{"formula": "tetragonal AgIn", "sg": "P4/mmm", "xc": "DFT (LDA)", "length of lattice vector a [Å]": 3.040, "c lattice constant [Å]": 4.125, "ρ [g cm⁻³]": 9.701, "average nearest-neighbor distance [Å]": 2.979, "shortest center-to-vertex distance in the In coordination polyhedron [Å]": 2.979, "distance from indium to the furthest atom in its first coordination sphere [Å]": 3.040}
{"formula": "orthorhombic MgZn2O3", "sg": "Cmc21", "case": "(001) biaxial strain, ε = +1.5%", "xc": "DFT-PBE", "distance from magnesium to the furthest atom in its first coordination sphere [Å]": 2.004, "perpendicular strain ε_⊥ along the (001) normal [%]": -1.483}
{"formula": "orthorhombic Y2In2AlN5", "sg": "Imm2", "case": "pressure: 6 GPa", "xc": "DFT-PBE", "electron effective mass [m_e]": 0.22}
{"formula": "In2Sb2SeTe5", "sg": "Pm", "xc": "PBE+D3(BJ)", "atomic volume [Å3/atom]": 30.0}